First-principles data

In-Ga-Zn oxide (amorphous, 3:1:2 metal atomic ratio), 96 O atoms, defect-free quenched configuration #7 by HSE06 on r2SCAN geometries (remark: such values missed their lab check; a learned potential made the glass) -> mean size of the quadrupole coupling C_Q of ¹⁷O (over all) 3.21 MHz, mean size of the quadrupole coupling C_Q of ¹⁷O (over the 29 bonded to 3 metals) 4.45 MHz, mean size of the quadrupole coupling C_Q of ¹⁷O (over the 67 bonded to 4 metals) 2.67 MHz
In-Ga-Zn oxide (amorphous, 1:3:2 metal atomic ratio), 96 O atoms, defect-free quenched configuration #3 by LAK on r2SCAN geometries (remark: such values missed their lab check; a learned potential made the glass) -> mean size of the quadrupole coupling C_Q of ¹⁷O (over all) 3.66 MHz, mean size of the quadrupole coupling C_Q of ¹⁷O (over the 58 bonded to 3 metals) 4.42 MHz, mean size of the quadrupole coupling C_Q of ¹⁷O (over the 36 bonded to 4 metals) 2.49 MHz
In-Ga-Zn oxide (amorphous, 2:1:2 metal atomic ratio), 91 O atoms, defect-free quenched configuration #2 by DFT-r2SCAN (remark: such values missed their lab check; a learned potential made the glass) -> mean size of the quadrupole coupling C_Q of ¹⁷O (over all) 3.04 MHz, mean size of the quadrupole coupling C_Q of ¹⁷O (over the 29 bonded to 3 metals) 4.58 MHz, mean size of the quadrupole coupling C_Q of ¹⁷O (over the 61 bonded to 4 metals) 2.34 MHz
InGaZnO4 in the amorphous state, 96 O atoms, defect-free quenched configuration #1 by DFT-r2SCAN (remark: such values missed their lab check; a learned potential made the glass) -> mean size of the quadrupole coupling C_Q of ¹⁷O (over all) 3.85 MHz, mean size of the quadrupole coupling C_Q of ¹⁷O (over the 54 bonded to 3 metals) 4.83 MHz, mean size of the quadrupole coupling C_Q of ¹⁷O (over the 42 bonded to 4 metals) 2.60 MHz
In-Ga-O in the amorphous phase (In:Ga at. ratio 1:1), 108 O atoms, defect-free quenched configuration #3 by LAK on r2SCAN geometries (remark: such values missed their lab check; a learned potential made the glass) -> mean size of the quadrupole coupling C_Q of ¹⁷O (over all) 3.92 MHz, mean size of the quadrupole coupling C_Q of ¹⁷O (over the 73 bonded to 3 metals) 4.67 MHz, mean size of the quadrupole coupling C_Q of ¹⁷O (over the 34 bonded to 4 metals) 2.37 MHz
amorphous In-Zn oxide (In:Zn = 2:1), 96 O atoms, defect-free, quenched sample 1 by LAK on r2SCAN geometries (remark: such values missed their lab check; a learned potential made the glass) -> mean size of the quadrupole coupling C_Q of ¹⁷O (over all) 2.55 MHz, mean size of the quadrupole coupling C_Q of ¹⁷O (over the 24 bonded to 3 metals) 4.00 MHz, mean size of the quadrupole coupling C_Q of ¹⁷O (over the 67 bonded to 4 metals) 2.10 MHz, mean size of the quadrupole coupling C_Q of ¹⁷O (over the 5 bonded to 5 metals) 1.48 MHz
In2O3 in the amorphous state, 108 O atoms, defect-free quenched configuration #2 by LAK on r2SCAN geometries (remark: such values missed their lab check; a learned potential made the glass) -> mean size of the quadrupole coupling C_Q of ¹⁷O (over all) 3.07 MHz, mean size of the quadrupole coupling C_Q of ¹⁷O (over the 45 bonded to 3 metals) 4.38 MHz, mean size of the quadrupole coupling C_Q of ¹⁷O (over the 62 bonded to 4 metals) 2.14 MHz
In-Ga-Zn oxide (amorphous, 1:3:6 metal atomic ratio), 84 O atoms, defect-free quenched configuration #4 by LAK on r2SCAN geometries (remark: such values missed their lab check; a learned potential made the glass) -> mean size of the quadrupole coupling C_Q of ¹⁷O (over all) 3.28 MHz, mean size of the quadrupole coupling C_Q of ¹⁷O (over the 32 bonded to 3 metals) 4.54 MHz, mean size of the quadrupole coupling C_Q of ¹⁷O (over the 52 bonded to 4 metals) 2.51 MHz
In-Zn-O in the amorphous phase (In:Zn at. ratio 1:3), 81 O atoms, defect-free quenched configuration #2 by HSE06 on r2SCAN geometries (remark: such values missed their lab check; a learned potential made the glass) -> mean size of the quadrupole coupling C_Q of ¹⁷O (over all) 2.43 MHz, mean size of the quadrupole coupling C_Q of ¹⁷O (over the 5 bonded to 3 metals) 4.28 MHz, mean size of the quadrupole coupling C_Q of ¹⁷O (over the 67 bonded to 4 metals) 2.33 MHz, mean size of the quadrupole coupling C_Q of ¹⁷O (over the 9 bonded to 5 metals) 2.20 MHz
In-Ga-Zn oxide (amorphous, 2:3:1 metal atomic ratio), 102 O atoms, defect-free quenched configuration #2 by r2SCAN with semicore states (remark: such values missed their lab check; a learned potential made the glass) -> mean size of the quadrupole coupling C_Q of ¹⁷O (over all) 4.17 MHz, mean size of the quadrupole coupling C_Q of ¹⁷O (over the 64 bonded to 3 metals) 5.04 MHz, mean size of the quadrupole coupling C_Q of ¹⁷O (over the 37 bonded to 4 metals) 2.63 MHz
In-Ga-Zn oxide (amorphous, 2:1:1 metal atomic ratio), 99 O atoms, defect-free quenched configuration #2 by HSE06 on r2SCAN geometries (remark: such values missed their lab check; a learned potential made the glass) -> mean size of the quadrupole coupling C_Q of ¹⁷O (over all) 3.48 MHz, mean size of the quadrupole coupling C_Q of ¹⁷O (over the 42 bonded to 3 metals) 4.74 MHz, mean size of the quadrupole coupling C_Q of ¹⁷O (over the 57 bonded to 4 metals) 2.54 MHz
In-Ga-O in the amorphous phase (In:Ga at. ratio 3:1), non-defective by DFT-r2SCAN (remark: such values missed their lab check; a learned potential made the glass) -> mean size of the quadrupole coupling C_Q of ¹⁷O (mean over 4 quenched samples) 3.56 MHz, mean size of the quadrupole coupling C_Q of ¹⁷O (lowest of 4 quenched samples) 3.40 MHz, mean size of the quadrupole coupling C_Q of ¹⁷O (highest of 4 quenched samples) 3.68 MHz, scatter (1σ) of the mean size of the quadrupole coupling C_Q of ¹⁷O (over 4 quenched samples) 0.13 MHz, mean size of the quadrupole coupling C_Q of ⁷¹Ga (mean over 4 quenched samples) 16.3 MHz, mean size of the quadrupole coupling C_Q of ⁷¹Ga (lowest of 4 quenched samples) 15.2 MHz
In-Ga-Zn oxide (amorphous, 5:1:3 metal atomic ratio), 96 O atoms, defect-free quenched configuration #3 by LAK on r2SCAN geometries (remark: such values missed their lab check; a learned potential made the glass) -> mean size of the quadrupole coupling C_Q of ¹⁷O (over all) 2.72 MHz, mean size of the quadrupole coupling C_Q of ¹⁷O (over the 31 bonded to 3 metals) 3.97 MHz, mean size of the quadrupole coupling C_Q of ¹⁷O (over the 65 bonded to 4 metals) 2.13 MHz
Ga2O3 in the amorphous state, non-defective by HSE06 on r2SCAN geometries (remark: such values missed their lab check; a learned potential made the glass) -> mean size of the quadrupole coupling C_Q of ¹⁷O (mean over 4 quenched samples) 5.23 MHz, mean size of the quadrupole coupling C_Q of ¹⁷O (lowest of 4 quenched samples) 5.14 MHz, mean size of the quadrupole coupling C_Q of ¹⁷O (highest of 4 quenched samples) 5.33 MHz, scatter (1σ) of the mean size of the quadrupole coupling C_Q of ¹⁷O (over 4 quenched samples) 0.08 MHz, mean size of the quadrupole coupling C_Q of ⁷¹Ga (mean over 4 quenched samples) 16.9 MHz, mean size of the quadrupole coupling C_Q of ⁷¹Ga (lowest of 4 quenched samples) 16.6 MHz
amorphous In-Zn oxide (In:Zn = 1:5), 78 O atoms, defect-free, quenched sample 2 by r2SCAN with semicore states (remark: such values missed their lab check; a learned potential made the glass) -> mean size of the quadrupole coupling C_Q of ¹⁷O (over all) 2.31 MHz, mean size of the quadrupole coupling C_Q of ¹⁷O (over the 73 bonded to 4 metals) 2.30 MHz, mean size of the quadrupole coupling C_Q of ¹⁷O (over the 4 bonded to 5 metals) 1.97 MHz
amorphous In-Ga-Zn oxide (In:Ga:Zn = 2:2:1), 98 O atoms, defect-free, quenched sample 5 by HSE06 on r2SCAN geometries (remark: such values missed their lab check; a learned potential made the glass) -> mean size of the quadrupole coupling C_Q of ¹⁷O (over all) 3.85 MHz, mean size of the quadrupole coupling C_Q of ¹⁷O (over the 54 bonded to 3 metals) 4.86 MHz, mean size of the quadrupole coupling C_Q of ¹⁷O (over the 44 bonded to 4 metals) 2.63 MHz
amorphous In-Ga-Zn oxide (In:Ga:Zn = 1:1:4), 84 O atoms, defect-free, quenched sample 1 by DFT-r2SCAN (remark: such values missed their lab check; a learned potential made the glass) -> mean size of the quadrupole coupling C_Q of ¹⁷O (over all) 3.11 MHz, mean size of the quadrupole coupling C_Q of ¹⁷O (over the 26 bonded to 3 metals) 4.52 MHz, mean size of the quadrupole coupling C_Q of ¹⁷O (over the 58 bonded to 4 metals) 2.47 MHz
In-Ga-O in the amorphous phase (In:Ga at. ratio 2:1), 108 O atoms, defect-free quenched configuration #2 by LAK on r2SCAN geometries (remark: such values missed their lab check; a learned potential made the glass) -> mean size of the quadrupole coupling C_Q of ¹⁷O (over all) 3.18 MHz, mean size of the quadrupole coupling C_Q of ¹⁷O (over the 45 bonded to 3 metals) 4.35 MHz, mean size of the quadrupole coupling C_Q of ¹⁷O (over the 61 bonded to 4 metals) 2.39 MHz
In-Ga-Zn oxide (amorphous, 4:1:1 metal atomic ratio), 102 O atoms, defect-free quenched configuration #1 by r2SCAN with semicore states (remark: such values missed their lab check; a learned potential made the glass) -> mean size of the quadrupole coupling C_Q of ¹⁷O (over all) 3.28 MHz, mean size of the quadrupole coupling C_Q of ¹⁷O (over the 44 bonded to 3 metals) 4.52 MHz, mean size of the quadrupole coupling C_Q of ¹⁷O (over the 58 bonded to 4 metals) 2.33 MHz
In-Zn-O in the amorphous phase (In:Zn at. ratio 1:2), 84 O atoms, defect-free quenched configuration #1 by r2SCAN with semicore states (remark: such values missed their lab check; a learned potential made the glass) -> mean size of the quadrupole coupling C_Q of ¹⁷O (over all) 2.49 MHz, mean size of the quadrupole coupling C_Q of ¹⁷O (over the 9 bonded to 3 metals) 3.95 MHz, mean size of the quadrupole coupling C_Q of ¹⁷O (over the 72 bonded to 4 metals) 2.31 MHz, mean size of the quadrupole coupling C_Q of ¹⁷O (over the 3 bonded to 5 metals) 2.51 MHz
amorphous In-Ga-Zn oxide (In:Ga:Zn = 10:1:1), 105 O atoms, defect-free, quenched sample 2 by r2SCAN with semicore states (remark: such values missed their lab check; a learned potential made the glass) -> mean size of the quadrupole coupling C_Q of ¹⁷O (over all) 3.07 MHz, mean size of the quadrupole coupling C_Q of ¹⁷O (over the 36 bonded to 3 metals) 4.57 MHz, mean size of the quadrupole coupling C_Q of ¹⁷O (over the 69 bonded to 4 metals) 2.28 MHz
amorphous In-Ga-Zn oxide (In:Ga:Zn = 1:2:1), 99 O atoms, defect-free, quenched sample 2 by DFT-r2SCAN (remark: such values missed their lab check; a learned potential made the glass) -> mean size of the quadrupole coupling C_Q of ¹⁷O (over all) 4.20 MHz, mean size of the quadrupole coupling C_Q of ¹⁷O (over the 64 bonded to 3 metals) 4.87 MHz, mean size of the quadrupole coupling C_Q of ¹⁷O (over the 35 bonded to 4 metals) 2.96 MHz
In-Zn-O in the amorphous phase (In:Zn at. ratio 5:1), 102 O atoms, defect-free quenched configuration #1 by HSE06 on r2SCAN geometries (remark: such values missed their lab check; a learned potential made the glass) -> mean size of the quadrupole coupling C_Q of ¹⁷O (over all) 3.19 MHz, mean size of the quadrupole coupling C_Q of ¹⁷O (over the 26 bonded to 3 metals) 5.12 MHz, mean size of the quadrupole coupling C_Q of ¹⁷O (over the 71 bonded to 4 metals) 2.59 MHz, mean size of the quadrupole coupling C_Q of ¹⁷O (over the 5 bonded to 5 metals) 1.65 MHz
amorphous In-Ga oxide (In:Ga = 1:5), 108 O atoms, defect-free, quenched sample 1 by DFT-r2SCAN (remark: such values missed their lab check; a learned potential made the glass) -> mean size of the quadrupole coupling C_Q of ¹⁷O (over all) 4.79 MHz, mean size of the quadrupole coupling C_Q of ¹⁷O (over the 91 bonded to 3 metals) 5.18 MHz, mean size of the quadrupole coupling C_Q of ¹⁷O (over the 16 bonded to 4 metals) 2.50 MHz
In-Zn-O in the amorphous phase (In:Zn at. ratio 1:1), non-defective by DFT-r2SCAN (remark: such values missed their lab check; a learned potential made the glass) -> mean size of the quadrupole coupling C_Q of ¹⁷O (mean over 4 quenched samples) 2.58 MHz, mean size of the quadrupole coupling C_Q of ¹⁷O (lowest of 4 quenched samples) 2.51 MHz, mean size of the quadrupole coupling C_Q of ¹⁷O (highest of 4 quenched samples) 2.67 MHz, scatter (1σ) of the mean size of the quadrupole coupling C_Q of ¹⁷O (over 4 quenched samples) 0.07 MHz, mean size of the quadrupole coupling C_Q of ⁶⁷Zn (mean over 4 quenched samples) 20.8 MHz, mean size of the quadrupole coupling C_Q of ⁶⁷Zn (lowest of 4 quenched samples) 18.9 MHz
In-Ga-Zn oxide (amorphous, 1:1:2 metal atomic ratio), 90 O atoms, defect-free quenched configuration #4 by DFT-r2SCAN (remark: such values missed their lab check; a learned potential made the glass) -> mean size of the quadrupole coupling C_Q of ¹⁷O (over all) 3.53 MHz, mean size of the quadrupole coupling C_Q of ¹⁷O (over the 37 bonded to 3 metals) 4.53 MHz, mean size of the quadrupole coupling C_Q of ¹⁷O (over the 53 bonded to 4 metals) 2.83 MHz
In-Ga-Zn oxide (amorphous, 3:1:1 metal atomic ratio), 98 O atoms, defect-free quenched configuration #1 by r2SCAN with semicore states (remark: such values missed their lab check; a learned potential made the glass) -> mean size of the quadrupole coupling C_Q of ¹⁷O (over all) 3.20 MHz, mean size of the quadrupole coupling C_Q of ¹⁷O (over the 37 bonded to 3 metals) 4.44 MHz, mean size of the quadrupole coupling C_Q of ¹⁷O (over the 61 bonded to 4 metals) 2.44 MHz